- α-quartz SiO2(0001) with 9.7 geminal OH groups per nm², etch step (*O)SiF3 + CF2(g) → SiF3-CF2-*O (CF2 inserting into the Si-O back bond; once the site has reacted with 1 HF), in-plane supercell area: 1.44 nm2: HSE06-D3(BJ)//r²SCAN+rVV10 (remark: r2SCAN+rVV10 missed its lab check on barriers; a higher saddle may lie on the way) activation energy E_a, referenced to the adsorbed state 1.47 eV, TS energy relative to separated reactants 1.11 eV, reverse activation barrier, E_a,rev 1.69 eV
- OH-terminated amorphous HfO2 (6.7 OH nm⁻²), reaction [I]* + Hf(NMe2)4 → NMe2* + [I]Hf(NMe2)3 (Hf(NMe2)4 = tetrakis(dimethylamido)hafnium) at a full inhibitor layer of iodoethane (bound by EtI → C2H5* + I*; 1.7 per nm²), less one molecule per cell,, 1.19 nm² periodic slab model: r²SCAN+rVV10 (remark: not checked against measurements; one patch of a glass that a learned potential made; other bonds change too; the separated products may be too high) ΔE_rxn (separated reactants → separated products) -0.69 eV
- the gas-phase dissociation 2-C5F8 → CF3CFCCCF3 + F, parent molecule: octafluoro-2-pentyne: PBE0-D3(BJ)//ωB97X-D3(BJ) (remark: not checked against measurements) bond dissociation energy at 0 K 4.17 eV
- gas-phase EI fragmentation La(SiH3)Cl2 + e⁻ → [La(SiH3)Cl]⁺ + Cl + 2e⁻: ωB97M-V//ωB97X-D3(BJ) (remark: not checked against measurements) minimum energy thermochemically required for the reaction at 0 K 11.10 eV
- a-Si3N4 surface bearing 4.3 NH2 groups and 4.3 NH groups per nm², reaction [C5H7O2]* + Hf(OiPr)4 → OiPr* + [C5H7O2]Hf(OiPr)3 (Hf(OiPr)4 = tetraisopropoxohafnium) at a full inhibitor layer of acetylacetone (enol) (bound by Hacac + NH2* → C5H7O2* + NH3; 3.4 per nm²), 1.16 nm² surface unit cell, gas-phase pressure of 10 Pa: transition-state theory on HSE06-D3(BJ)//r²SCAN+rVV10 (remark: not checked against measurements; crowded by its periodic images; from a constrained structure, not a true saddle; its edge-sharing tetrahedra may be unusually reactive; one patch of a glass that a learned potential made; the final products' energy is unknown; the slab has a lower form; with estimated vibrations) log10 of the net rate per site in s⁻¹ at 150 °C, ignoring competing reactions -62.4, log10 of the net rate per site in s⁻¹ at 250 °C, ignoring competing reactions -51.6, log10 of the net rate per site in s⁻¹ at 350 °C, ignoring competing reactions -44.3
- monoclinic ZnGaInO4 in P2/m, Ga-site Fe, Ga and Zn ordered in rows, charge 0, spin 5/2, about Cs symmetry, nucleus: O with 1 Ga at 1.88 Å, 1 Fe at 1.92 Å and 1 Zn at 1.99 Å, 1.92 Å from the atom with the most spin, mean of 2 alike: HSE ¹⁷O A-tensor eigenvalue of smallest magnitude -9.88 MHz, ¹⁷O A-tensor eigenvalue of intermediate magnitude -10.7 MHz, principal component of A(¹⁷O) with the largest absolute value -16.7 MHz, A_iso^core(¹⁷O) 3.74 MHz
- Al(CH3)2F* dissociation to Al(CH3)2* + F* at the (111) surface of rhodium: rev-vdW-DF2 (remark: this method puts whole depositions too far uphill) reaction energy at infinite separation of the adsorbed species 1.38 eV
- pair of neutral Zr and Ta atoms in vacuum, vs. E_cm, classical scattering on the repulsive part of V(r), lowest state found: scalar-relativistic r²SCAN (remark: not checked against measurements) transport cross section at 100 eV 4.79 Å², transport cross section at 300 eV 3.20 Å², transport cross section at 1000 eV 1.86 Å², transport cross section at 3000 eV 1.04 Å²
- zinc-blende Si0.5Ge0.5, Si-site Y, alloy with ordered site occupancy, spin-only moment 0 μ_B at charge state +1, 1 μ_B at charge state 0: HISS (remark: such values missed their lab check) vertical emission energy for recombination of a conduction band electron with the defect in charge state +1 1.01 eV, vertical photoionisation energy for hole release from charge state +1 0.34 eV
- N(CH3)2* + NH3* → HN(CH3)2* + NH2* on TiN(100) (N/Ti termination): r²SCAN+rVV10//rev-vdW-DF2 (remark: the same calculation in rev-vdW-DF2 missed its lab check; a lower minimum lies just before the saddle; the top lies below the separated reactants or products) barrier height from the separately adsorbed reactants -0.15 eV
- ZB Ga0.75Sc0.25N containing 4.17% gadolinium (cation basis), zero stress, one Ga34Sc12Gd2N48 special quasirandom structure (SQS): r²SCAN+rVV10 effective coordination number of N 3.9, average bond distance of N to its bonded neighbors 1.990 Å
- bare Ru(0001), reaction [C4H9S]* + AlCl3 → Cl* + [C4H9S]AlCl2 at a full inhibitor layer of butanethiol (bound by BuSH → C4H9S* + ½ H2; 5.7 per nm²), 1.57 nm² cell, gas at 10 Pa: transition-state theory on optB88-vdW//r²SCAN+rVV10 (remark: not checked against measurements; from a constrained structure, not a true saddle; the separated products may be too high; the top may be a constrained point on the way into the layer; with estimated vibrations) log10 of the net rate per site in s⁻¹ at 150 °C, ignoring competing reactions -19.9, log10 of the net rate per site in s⁻¹ at 250 °C, ignoring competing reactions -16.0, log10 of the net rate per site in s⁻¹ at 350 °C, ignoring competing reactions -13.3
- gaseous GaH3⁺, doublet, in loosely held pieces, cation of: gallium trihydride: ωB97X-D3(BJ) charge on the Ga atom from Hirshfeld population analysis (HPA) 0.82 e, min. signed Hirshfeld charge on one H atom 0.00 e, highest q_Hirshfeld among the H atoms 0.18 e, Hirshfeld spin population ρ_spin(Ga) 0.21, minimum Hirshfeld spin population on any H atom 0.03, highest H Hirshfeld spin population 0.74
- ZnMe2 adsorbed on fluorinated α-Al2O3(0001), with 15.3 bridging F per nm², non-dissociative adsorption, θ = 0.73 nm⁻²: HSE06-D3//r²SCAN+rVV10 (remark: not checked against measurements) E_ad (negative values indicate attraction to the surface) -0.37 eV
- dissociation of gas-phase TeBr4⁺ into TeBr3⁺ and Br: ωB97M-V//ωB97X-D3(BJ) (remark: not checked against measurements) dissociation energy at 0 K 0.06 eV
- SiO adsorbed on Al/Ir-terminated IrAl(110): r²SCAN+rVV10//rev-vdW-DF2 (remark: the same calculation in rev-vdW-DF2 missed its lab check; a pose that displaces a surface atom is lower) adsorption energy, with more negative values meaning stronger binding -3.27 eV, formation energy relative to H2O(g), SiH4(g) and H2(g) -1.52 eV
- asymmetric 45.0° grain boundary (4 -4 1)/(-1 -14 10) (Σ99) in L12 Al3Sc: r²SCAN (remark: not checked against measurements) γ_GB 1.23 J m-2
- OH-terminated amorphous Ta2O5 (4.7 OH nm⁻²), reaction C4H12NOSi* + H* → C4H13NOSi at a full inhibitor layer of bis(dimethylamino)dimethylsilane (bound by SiMe2(NMe2)2 + H* → SiC4H12N* + C2H7N; 3.1 per nm²), 1.27 nm² periodic slab model: ωB97M-V//r²SCAN+rVV10 (remark: r2SCAN+rVV10 missed its lab check on layers' densities and losses; one patch of a glass that a learned potential made; the slab has a lower form) E_a 0.57 eV, reaction energy excluding product desorption 0.52 eV, ΔE_r (gaseous product desorbed) 2.36 eV, reaction energy for desorption of the gaseous product 1.84 eV
- monoclinic ZrO2, O self-interstitial neighboring Zr-site Ti, charge +2, C1 symmetry, local vibrational mode: the only one: PBEsol at r²SCAN's lattice (remark: its lab check passed, but had no case like this) harmonic wavenumber 841 cm^-1
- TiN(100) (bare) versus OH-terminated a-SiO2 at 4.1 per nm², initial uptake of RuO4 after the inhibitor butanethiol (100 Pa; a layer with a one-molecule gap in each cell wherever it stays), at 10 Pa precursor: transition-state theory on r²SCAN+rVV10 (no better than guessing on published processes) (remark: this method missed its lab check on sticking probabilities; first steps on ideal surfaces, not a film's selectivity; one patch of a glass that a learned potential made; the limits are for a further step that takes 1 s or no time; the slab has a lower form; this approach missed its lab check on selectivity; uptake on TiN(100) is rough) lower-bound estimate of the decadic logarithm of the uptake-rate ratio of TiN(100) to SiO2 at 150 °C 11.1, lower-bound estimate of the decadic logarithm of the uptake-rate ratio of TiN(100) to SiO2 at 250 °C 9.3, lower-bound estimate of the decadic logarithm of the uptake-rate ratio of TiN(100) to SiO2 at 350 °C 8.0, upper limit of log10 of the uptake rate on TiN(100) over that on SiO2 at 150 °C 23.1, upper limit of log10 of the uptake rate on TiN(100) over that on SiO2 at 250 °C 21.3, upper limit of log10 of the uptake rate on TiN(100) over that on SiO2 at 350 °C 20.0
- the aqueous cleavage of the Si-Si bond of SiF-Si under the dimer of a nine-atom cage cut from Si(100) and capped with H (a cluster model of silicon) by HF2⁻, 3 further explicit waters, etchant at 1 mol/L, associative path: LC-ωPBE-D3(BJ)/SMD//B3LYP-D4 (remark: this method missed its lab check; the change with temperature is unreliable; rough, as its top isn't a saddle; B3LYP-D4 and ωB97M-V disagree, so the saddle may be misplaced) log10(k_Eyring/s⁻¹) per bond at 80 °C with 1 mol/L etchant -3.6
- otherwise hydrogen-covered (110) surface of silicon, reaction BH2* + H* → BH* + H2(g) (elimination from an adsorbed fragment; the group's H leaves with the other site's H, and its B atom bonds to that site) at two bonded surface atoms (Si-BH2 and Si-H), computational cell spanning 1.25 nm^2: rev-vdW-DF2//r²SCAN+rVV10 (remark: not checked against measurements; an unconfirmed saddle) E_a 1.89 eV, transition-state energy relative to the adsorbed products 0.17 eV
- a free-standing (100) film of 3 cation layers cut from anatase (I41/amd) TiO2, bare: r²SCAN+rVV10 (remark: not checked against measurements; it may have no barrier to the lower form; only metastable; the k-mesh can miss a band edge) E_vac − E_CBM(bulk) averaged over both faces 4.52 eV
- 4H-SiC in P63mc, Sb on Si's site, 4H polytype, hexagonal (h) Si site, charge +1: GGA-PBEsol (remark: from a small supercell, whose images affect the defect strongly) Sb–C distance to the 3 nearest C neighbors 2.06 Å, stretching force constant between antimony and each of its 3 nearest carbon atoms 14.0 eV/Å², interatomic distance r(Sb–C) to the 4th closest C atom 2.07 Å, Sb–C stretching force constant for the 4th nearest C atom 13.0 eV/Å²
- HfO2/nitrided SiO2/Si(001), Si dangling bond (backed by two Si and one O) (charge 0; spin moment 1 μB; 0.4 Å into the Si from the Si/SiO2 interface at the channel's upper face; nearest its centre are Si at 0.0 Å, O at 1.7 Å and Si at 2.3 Å) in a stack: PBEsol on HSE06 geometries (remark: atoms' shifts narrowly missed their lab check; one small model of the interface) defect-induced ΔE_B(Si 2p) (initial state, averaged over 2 atoms 4.1 Å from the defect center) 0.01 eV, defect-induced ΔE_B(O 1s) (initial state, averaged over 2 atoms 4.1 Å from the defect center) 0.01 eV
- HBr on β-Mo2N(001) with both Mo and N atoms in the terminating layer: r²SCAN+rVV10//rev-vdW-DF2 (remark: the same calculation in rev-vdW-DF2 missed its lab check on binding energies; some starts fell apart, so it may be short-lived) harmonic ΔG_ads at 200 °C, 10 Pa 0.43 eV, harmonic ΔG_ads at 300 °C, 10 Pa 0.64 eV, harmonic ΔG_ads at 400 °C, 10 Pa 0.84 eV
- C at the Σ13 symmetric tilt grain boundary of bcc Mo with boundary plane (431) and tilt axis [-111], most stable solute configuration, Γ = 1/1.01 atoms/nm²: r²SCAN shortest C-Mo distance from the solute 2.11 Å, C solute charge from Bader analysis -1.47 e, site volume of the C solute from Voronoi tessellation 10.9 Å3
- a single Mo adatom on Cu(100) with Ta in a quarter of its top layer: r²SCAN+rVV10 (remark: a lower site may have been missed; the adatom is metastable, as it's lower once it enters or rearranges the surface; the adatom is partly embedded, or the surface buckles under it; the added element's arrangement is assumed) nearest-neighbour distance to Ta at the preferred adsorption site 2.27 Å, height h at the preferred adsorption site, above the top atom of the clean surface 1.24 Å, QTAIM (Bader) charge at the minimum-energy site 0.12 e, adatom local spin magnetic moment, magnitude, by Hirshfeld analysis at the energetically most favourable site 0.00 Bohr magnetons
- cubic C in Fd-3m, Ag interstitial: r²SCAN with HSE06 band edges (remark: a lower state may be missing; not converged with the cell's size) no-phonon line energy for electron trapping by the defect in charge state +1 3.15 eV, E_rel (e⁻ capture at q = +1) 0.84 eV, average phonon energy for electron capture in charge state +1 56 meV, lower limit on the Huang–Rhys factor for electron capture by a center of charge +1 15.2, classical electron capture barrier ΔE_b (initial charge +1) 1.57 eV, emission bandwidth at 300 K for electron capture by a center of charge +1 0.57 eV
- NH3(ads) on CoSi(100), mixed Co–Si termination, periodic surface cell of 1.17 square nanometres: r²SCAN+rVV10//rev-vdW-DF2 (remark: not checked against measurements; the slab's lower magnetic state isn't used) ΔE_ads per adsorbate (mean, 0.9 nm^-2, negative = exothermic) -1.38 eV, ΔE_ads per adsorbate (mean, 3.4 nm^-2, negative = exothermic) -1.19 eV, ΔE_ads per adsorbate (mean, 5.1 nm^-2, negative = exothermic) -1.05 eV
- amorphous InGaZnO_x (In/Ga/Zn molar ratio 3/1/2), In atom (neighbours O at 2.09, 2.12, 2.15, 2.16 and 2.16 Å; nearest metal In at 3.17 Å; 5.38 Å from the defect) at an O vacancy (charge +1; the missing O was bonded to 1 In, 2 Ga and 1 Zn; nearest metals In at 1.8 Å, Ga at 2.1 Å, Zn at 2.1 Å, Ga at 2.2 Å and In at 3.8 Å): LAK on r²SCAN geometries (remark: a learned potential made the glass; it may ionize in a larger cell; this form is never the stable one in HSE06) s-orbital spin population in the atom's PAW sphere 0.003 electrons, p-orbital spin population in the atom's PAW sphere 0.001 electrons, d contribution to the atomic spin moment inside the PAW sphere 0.000 electrons
- gas-phase electron-impact dissociative ionization FeF2(CO) + e⁻ → CO⁺ + FeF2 + 2e⁻: B2GP-PLYP-D3(BJ)//ωB97X-D3(BJ) (remark: not checked against measurements) minimum energy thermochemically required for the reaction at 0 K 14.45 eV